Calculated properties

| Compound | Space group | System | Theory | Remark | Result |
|---|---|---|---|---|---|
| tetragonal calcium palladium silicide CaPd4Si2 | P42/mnm | - | r²SCAN, with independent particles | - | film extinction coefficient at 365 nm 2.20; film refractive index at 365 nm 1.62 |
| triclinic tin tungsten oxide Sn3WO6 | P1 | - | DFT (r2SCAN) | without LO-TO splitting | ω_max(Γ) 846 cm^-1 |
| orthorhombic Fe14CoGa intermetallic | Cmmm | - | DFT (r2SCAN) | - | theoretical density 8.02 g/cc; signed distance to the hull of all other phases (positive above) 6 meV/atom; cohesive energy per atom 4.62 eV/atom; DOS(EF) 0.45 per eV per atom |
| monoclinic La2(CN2)3 | C2/m | - | DFT (r2SCAN) | - | magnetic moment per atom 0.00 Bohr magnetons per atom |
| tetragonal HfAu intermetallic | P4/nmm | - | r²SCAN, with independent particles | - | film extinction coefficient at 365 nm 3.09; film refractive index at 365 nm 2.39 |
| rhombohedral scandium indium oxide ScInO3 | R-3 | - | G₀W₀@r²SCAN, with spin-orbit coupling where it matters, averaged at 300 K, over all directions | - | avg. mh* at the G0W0 level 2.35 m_0 |
| Pd2InAs | P21/c | (100) surface | DFT (r2SCAN) | - | vacuum work function 4.86 eV |
| orthorhombic Sr3Ag11 intermetallic | Immm | - | DFT (r2SCAN) | - | volume per atom 22.7 A^3/atom |